Computed values

1. O3 Sb1 Sr1 (C2/m, monoclinic): LDA energy of formation -2.36 eV/atom
2. Ba1 Co1 Sn3 (I4mm, tetragonal): SevenNet-l3i5 (machine-learned potential) energy of formation -0.39 eV/atom
3. Cu1 Ni1 Ru4 Ta2 (P4/mmm, tetragonal): SevenNet-0 (machine-learned potential) energy of formation -0.12 eV/atom
4. Pb4MgSe4Te (R3m): PET-OMAD-S (machine-learned potential) energy of formation -0.60 eV/atom
5. Sc2InS (R-3m): LDA energy of formation -1.40 eV/atom
6. I3 In2 Na1 (Immm, orthorhombic): GAM energy of formation -0.84 eV/atom
7. N1 Nb1 Sn3 (Pm-3m, cubic): revTPSS energy of formation 0.48 eV/atom
8. Bi2 P2 Sc1 Ti3 (P3m1, trigonal), P3m1 site ordering, fraction of unlike pairs = 26%: PBEsol (remark: doubtful: a label or description may not fit the structure that was computed) energy of formation -0.91 eV/atom
9. Co1 La1 Ru1 Si2 (I-4m2, tetragonal): PBEsol energy of formation -0.83 eV/atom
10. Ag2 Fe1 (Pnma, orthorhombic): r2SCAN (remark: doubtful: it includes the strain energy of another functional's geometry) energy of formation 0.28 eV/atom
11. GaBAs2 (Pmc21): PBEsol energy of formation -0.06 eV/atom
12. post-aragonite SrCO3 (Pmmn): MACE-MPA-0 (machine-learned potential) energy of formation -2.37 eV/atom; vs measured: SrCO3 (Pnma): formation enthalpy -1220.1 kJ/mol, or -2.5291 eV/atom (298 K)